Simulation summary

* reduced-density amorphous InGaZnO4 (ρ = 4.75 g cm⁻³), O atom (bonded to 1 In, 1 Ga and 1 Zn; 2.98 Å from the defect) at an O vacancy holding one H (charge +1; as H on metal; the missing O was bonded to 1 In and 3 Zn; nearest metals Zn at 1.9 Å, In at 1.9 Å, Zn at 2.0 Å, Zn at 3.1 Å and Zn at 3.2 Å): DFT (r2SCAN) (remark: not checked against measurements; a learned potential made the glass; without the cell's charged background, about 0.2 eV higher per unit of positive charge; with the core hole its sign may differ) O 1s binding energy shift in the initial-state approximation, relative to the O mean in the pristine film 0.15 eV, initial-state oxygen 1s core-electron binding energy minus that of the same atom without the defect 0.04 eV